Simulation summary

With r²SCAN+rVV10, we obtain for a Cl atom (bonded to In, and to In of the surface) of intact adsorbed InCl3 on InGaZnO4 (amorphous, 6.9 surface OH per nm²) (coverage 0.86 per nm²) (remark: one small patch, and a learned potential made the glass; the surface is metastable, as it has a lower form; partly dissociated, with a bond stretched by over 18%; a bond of the surface opens) a Cl–In bond length of 2.75 Å, a d(Cl–In_surf) of 2.50 Å and a vertical distance above the highest heavy atom of the adsorbate-free surface of 0.4 Å.